Computed values

Q: What does PBEsol on HSE06 geometries give for the Y-Cl pair (Y_{Zr}–Cl_{O}) in baddeleyite (ZrO2) (charge -1, spin 1/2, on the O site with 3 Zr at a mean 2.09 Å, about C1 symmetry, nucleus: Zr with 7 O at 2.06 to 2.29 Å, 5.56 Å from the atom with the most spin) (remark: hardly checked against measurements for such a metal; much of the isotropic part may be the PAW potential's error; the isotropic part is numerically unsure by about 3 MHz; the orbital term is left out, and may be large; the isotropic part lacks core polarization)?
A: The isotropic hyperfine parameter a for zirconium-91 is -6.24 MHz.